Crystal, Space group, Functional, Result
C3 Th2, I-43d, DFT-r2SCAN, mean Bader effective charge QB of Th 1.88 e; mean Bader effective charge QB of C -1.25 e
Ru2 Y2 Zn1, Immm, DFT-r2SCAN, mean Bader effective charge QB of Y 1.57 e; mean Bader effective charge QB of Ru -1.43 e; mean Bader effective charge QB of Zn -0.29 e
In1 La1 Rh2, P4/mmm, DFT-r2SCAN, mean Bader effective charge QB of La 1.33 e; mean Bader effective charge QB of Rh -0.81 e; mean Bader effective charge QB of In 0.28 e
Ge5 Ru3 Tm2, Ibam, DFT-r2SCAN, mean Bader effective charge QB of Tm 1.68 e; mean Bader effective charge QB of Ru -0.77 e; mean Bader effective charge QB of Ge -0.21 e
As3 Cu1 Zr2, P-4m2, DFT-r2SCAN, mean Bader effective charge QB of Zr 1.69 e; mean Bader effective charge QB of Cu -0.09 e; mean Bader effective charge QB of As -1.10 e
Bi1 Mg2 Na3 O6, C2/m, DFT-r2SCAN, mean Bader effective charge QB of Na 0.86 e; mean Bader effective charge QB of Bi 2.50 e; mean Bader effective charge QB of Mg 1.75 e; mean Bader effective charge QB of O -1.43 e
ordered YAu2In0.5Ga1.5, P-4m2, DFT-r2SCAN, mean Bader effective charge QB of Y 1.81 e; mean Bader effective charge QB of Au -1.21 e; mean Bader effective charge QB of In 0.44 e; mean Bader effective charge QB of Ga 0.26 e
Au2 Cd1 F8, P4/mcc, DFT-r2SCAN, mean Bader effective charge QB of Cd 1.59 e; mean Bader effective charge QB of Au 1.57 e; mean Bader effective charge QB of F -0.59 e
F6 In1 K1 Tl2, P2_1/c, DFT-r2SCAN, mean Bader effective charge QB of K 0.89 e; mean Bader effective charge QB of Tl 0.88 e; mean Bader effective charge QB of In 2.17 e; mean Bader effective charge QB of F -0.80 e
C13H13NO3S, P2_1, r2SCAN+rVV10, mean Bader effective charge QB of C 0.06 e; mean Bader effective charge QB of H 0.10 e; mean Bader effective charge QB of O -1.32 e; mean Bader effective charge QB of N -1.40 e; mean Bader effective charge QB of S 3.22 e
Ge1 Hg1 Na2 O4, Pmn2_1, DFT-r2SCAN, mean Bader effective charge QB of Na 0.87 e; mean Bader effective charge QB of Hg 0.96 e; mean Bader effective charge QB of Ge 2.41 e; mean Bader effective charge QB of O -1.28 e
Y5Au2, C2/c, DFT-r2SCAN, mean Bader effective charge QB of Y 1.23 e; mean Bader effective charge QB of Au -3.07 e
Bi6 Ca5 Sn2, Pbam, r2SCAN+rVV10, mean Bader effective charge QB of Ca 1.40 e; mean Bader effective charge QB of Sn -0.05 e; mean Bader effective charge QB of Bi -1.15 e
F3 Ir1, R-3c, DFT-r2SCAN, mean Bader effective charge QB of Ir 1.79 e; mean Bader effective charge QB of F -0.60 e
Hf1 Mn1 O6 Sn1, P4_2nm, r2SCAN+U, mean Bader effective charge QB of Mn 2.08 e; mean Bader effective charge QB of Hf 2.75 e; mean Bader effective charge QB of Sn 2.60 e; mean Bader effective charge QB of O -1.24 e
Bi1 Cs3 F1, P2_1/c, r2SCAN+rVV10, mean Bader effective charge QB of Cs 0.72 e; mean Bader effective charge QB of Bi -1.26 e; mean Bader effective charge QB of F -0.89 e
Na2MoF5, C2/c, r2SCAN+U, mean Bader effective charge QB of Na 0.91 e; mean Bader effective charge QB of Mo 2.16 e; mean Bader effective charge QB of F -0.80 e
Ag1 Sb1 Se4 Tl2, C2, r2SCAN+rVV10, mean Bader effective charge QB of Tl 0.57 e; mean Bader effective charge QB of Ag 0.34 e; mean Bader effective charge QB of Sb 1.15 e; mean Bader effective charge QB of Se -0.66 e
Bi3 O7 Tc1, P2_1, DFT-r2SCAN, mean Bader effective charge QB of Bi 1.99 e; mean Bader effective charge QB of Tc 2.32 e; mean Bader effective charge QB of O -1.18 e
Al1 Rh4 Sc2 Zn1, P4/mmm, DFT-r2SCAN, mean Bader effective charge QB of Sc 1.59 e; mean Bader effective charge QB of Rh -1.27 e; mean Bader effective charge QB of Zn 0.24 e; mean Bader effective charge QB of Al 1.67 e
As2 Sr1 Zn1, Pnma, DFT-r2SCAN, mean Bader effective charge QB of Sr 1.42 e; mean Bader effective charge QB of Zn 0.50 e; mean Bader effective charge QB of As -0.96 e
Ba3SiN3H, Cmce, DFT-r2SCAN, mean Bader effective charge QB of Ba 1.37 e; mean Bader effective charge QB of Si 3.10 e; mean Bader effective charge QB of N -2.15 e; mean Bader effective charge QB of H -0.74 e
Au2 Ba1 Bi1 P1, P2_1/m, r2SCAN+rVV10, mean Bader effective charge QB of Ba 1.37 e; mean Bader effective charge QB of Au -0.48 e; mean Bader effective charge QB of Bi -0.03 e; mean Bader effective charge QB of P -0.37 e
Fe1 Si1 V2, Ama2, DFT-r2SCAN, mean Bader effective charge QB of V 0.70 e; mean Bader effective charge QB of Fe -0.36 e; mean Bader effective charge QB of Si -1.05 e
Ca1 Cl6 La1 Rb1, P-31c, r2SCAN+rVV10, mean Bader effective charge QB of Rb 0.89 e; mean Bader effective charge QB of Ca 1.60 e; mean Bader effective charge QB of La 2.13 e; mean Bader effective charge QB of Cl -0.77 e
Al1 Fe8 Ti3, R3m, DFT-r2SCAN, mean Bader effective charge QB of Ti 1.29 e; mean Bader effective charge QB of Fe -0.60 e; mean Bader effective charge QB of Al 0.90 e
C3H3O3N3, C2/c, r2SCAN+rVV10, mean Bader effective charge QB of C 2.04 e; mean Bader effective charge QB of H 0.55 e; mean Bader effective charge QB of O -1.25 e; mean Bader effective charge QB of N -1.34 e
O8 Ta1 Te2 Y1, Cmce, DFT-r2SCAN, mean Bader effective charge QB of Y 2.33 e; mean Bader effective charge QB of Ta 3.04 e; mean Bader effective charge QB of Te 2.42 e; mean Bader effective charge QB of O -1.28 e
Fe1 Te2 Ti1, Pmna, r2SCAN+rVV10, mean Bader effective charge QB of Fe 0.15 e; mean Bader effective charge QB of Ti 1.32 e; mean Bader effective charge QB of Te -0.74 e
Ta6Mn5Ru, Immm, DFT-r2SCAN, mean Bader effective charge QB of Ta 0.83 e; mean Bader effective charge QB of Mn -0.68 e; mean Bader effective charge QB of Ru -1.58 e
Cu2 In5 Zr4, P2/m, DFT-r2SCAN, mean Bader effective charge QB of Zr 1.19 e; mean Bader effective charge QB of Cu -0.99 e; mean Bader effective charge QB of In -0.56 e
Si1 Y1 Zn3, I4mm, DFT-r2SCAN, mean Bader effective charge QB of Y 1.67 e; mean Bader effective charge QB of Zn -0.23 e; mean Bader effective charge QB of Si -0.97 e